| crystal | space group | functional | remark | E_mix (ref. SrNi₂Si₂N and SrZn₂Si₂N, both I4/mmm) [meV per atom] |
|---|---|---|---|---|
| N₂Ni₃Si₄Sr₂Zn | C222, No. 21 | DFT (LDA) | doubtful: it includes the strain energy of another functional's geometry | -7.754 |